When VSbO5 (Cc, no. 9) is calculated with r2SCANh, the electronic contribution to the dielectric constant is 4.06, the frequency of the softest optical mode at the Brillouin-zone center is 53 1/cm, the highest zone-centre vibrational frequency including the LO shift is 1105 1/cm and the mean polar phonon frequency is 185 1/cm.
We ran r2SCAN+rVV10 on LaSbTe (Pnma, no. 62) and found that its mean atomic volume is 31.6 Å³/atom.